[DFT-HSE06] Ti3Mo3Al2 (R32), W substituting for Mo, 1 in 12: density of states within about 0.4 eV of the Fermi level = 0.653 states/eV per atom
[DFT-HSE06] LaCoC (010) (P2₁/c), 9.3 Å thick film (remark: doubtful: it includes the strain energy of another functional's geometry): surface energy = 1.20 J/m2
[DFT-HSE06] Pt5Cu6Zn (Immm) (remark: doubtful: it includes the strain energy of another functional's geometry): energy of formation = -0.26 eV/atom
[DFT-PBEsol] YS₂ (001) (P2₁/c), 15.4 Å thick film: ionization energy = 5.17 eV
[rev-vdW-DF2] Zr₆VTe₂ (P-62m): density of states within about 0.4 eV of the Fermi level = 0.914 states/eV per atom
[EAM (force field)] TaCu₂Co₃Al₃ (Amm2) (remark: doubtful: it relaxed to a cell whose proportions differ from the given one's by over 8%): volume = 13.9 Å³/atom
[DFT-r2SCAN] CrB-type NbB, Cl atom occupying a B lattice site, 1 out of 14: density of states within about 0.4 eV of the Fermi level = 0.344 states/eV per atom
[DFT-PBEsol] NiTi martensite (001), 18.6 Å thick film: calculated band gap = 0.00 eV; vs measured: bulk NiTi (martensite, P21/m): band gap 0 eV (metallic, no gap)
[OFR2] YNiP₂ (100) (I-4m2), 9.4 Å thick film: density of states within about 0.2 eV of the Fermi level = 0.477 states/eV per atom
[DFT-r2SCAN] PdNiAu₆ (100) (I4/mmm), 4.0 Å thick film (remark: doubtful): surface energy = 1.22 J/m2
[r2SCAN+rVV10] PbBi₂Po₄ (R-3m), nanosheet, 2-layer-thick film: electron affinity = 4.41 eV
[SG4] HfZr₂S₃Se₃, nanosheet: calculated widest gap near the Fermi level = 0.546 eV, calculated gap between filled and empty levels = 0.546 eV
[DFT-HSE06] Pd₅Au (100) (C2/m), 6.8 Å thick film: work function = 5.42 eV
[r2SCAN+SOC] Hf₆FeGe₂ (P31m), neutral N interstitial, periodic cell with 27 atoms: density of states within about 0.4 eV of the Fermi level = 0.715 states/eV per atom
[MACE-MPA-0 (machine-learned potential)] Y₂Pd₄CuGa₃ (C222), Ni atom occupying a Pd lattice site (site 2 of 3), 1 out of 12: substitution energy = 0.62 eV
[GAM] Hf₃TiIn (001) (Cmcm), 8.7 Å thick film: density of states within about 0.2 eV of the Fermi level = 1.166 states/eV per atom